According to SCAN, a neutral S-on-Se antisite defect (SSe) in Y$_{4}$Se$_{3}$S in Pm-3m (32-atom cell) has a near-Fermi-level density of states (DOS, window half-width ≈ 0.4 eV) of 0.483 states/eV per atom.
At the LDA level, a 2D slab of Ga$_{2}$In$_{2}$S$_{3}$Se (remark: doubtful) shows an EA of 4.7 eV.
At the N12 level, CuRu$_{4}$Nb$_{3}$ in I4/mmm shows a near-Fermi-level density of states (DOS, window half-width ≈ 0.2 eV) of 0.376 states/eV per atom.
At the rMS-RPBEl level, a neutral Pd-on-Sn antisite defect (PdSn) in Sn$_{2}$AuPd$_{8}$ in Immm (33-atom cell, from the pure elements) (remark: doubtful: it includes the strain energy of another functional's geometry) shows a ΔE$_{f}$ of 2.7 eV.
At the HSE12s level, the GaZn$_{3}$Ba (100) surface in I4mm (9.0 Å film) (remark: doubtful) shows a near-Fermi-level density of states (DOS, window half-width ≈ 0.2 eV) of 0.526 states/eV per atom.
According to HSE06, Ti substituting for Pd in pyrite-type PdN2 in Pa-3 (1 in 16) has a calculated E$_{LUMO}$ − E$_{HOMO}$ of 0.000 eV.
At the HISS level, Si substituting for N (site 2 of 3) in Zn3MoN4 in Pmn21 (1 in 16) shows a calculated widest band gap in the vicinity of the Fermi level of 0.981 eV, a calculated E$_{LUMO}$ − E$_{HOMO}$ of 0.981 eV, a net magnetic moment of the simulation cell (spin only) of 1 Bohr magnetons and a largest local magnetic moment (spin contribution) of 0.277 Bohr magnetons.
At the PBEsol level, Nb2Ir2GaBi in I-42d shows a formation energy of -0.3 eV/atom.
At the PET-OMat-S (machine-learned potential) level, TiZrMn$_{4}$Se$_{8}$ in P-1 shows a formation energy of -0.7 eV/atom.
At the r2SCAN level, V2Co in I4/mcm shows a unit-cell parameter a of 5.629 angstrom, a cell parameter along the c axis of 4.701 angstrom, a density of 7.171 g cm⁻³, an average nearest-neighbour interatomic distance of 2.402 angstrom and a mean V–neighbor distance (15 nearest neighbors) of 2.769 angstrom.
At the DD-PBE0 level, a neutral Al vacancy (site 2 of 2) in InAl2N3 in R3 (24-atom cell) shows a calculated E$_{LUMO}$ − E$_{HOMO}$ of 0.969 eV, a net magnetic moment of the simulation cell (spin only) of 3 Bohr magnetons and a largest local magnetic moment (spin contribution) of 0.622 Bohr magnetons.
According to r2SCAN+D3(BJ), a neutral He interstitial defect (He$_{\mathrm{i}}$) in AlCuPt$_{2}$ in P4/mmm (32-atom cell, from the pure elements) has a ΔE$_{f}$ of 4.5 eV.
According to HSE03, the (010) face of Mg$_{2}$C$_{3}$ (magnesium sesquicarbide) in C2/m (14.0 Å film) has an EA of 2.2 eV.
At the r2SCAN level, a neutral Mo-on-Se antisite (site 3 of 4) in a sheet of WMo3Se4Te4 (72-atom cell) shows a net magnetic moment of the simulation cell (spin only) of 2 Bohr magnetons and a largest local magnetic moment (spin contribution) of 1.609 Bohr magnetons.
According to HLE17, Sb4As2S3 in C2/m has a near-Fermi-level density of states (DOS, window half-width ≈ 0.4 eV) of 0.120 states/eV per atom.
At the SCAN+rVV10 level, As substituting for O in CsK4CuO2Se in P4/mmm (1 in 8) (remark: doubtful: it includes the strain energy of another functional's geometry) shows an energy of substitution of 4.4 eV.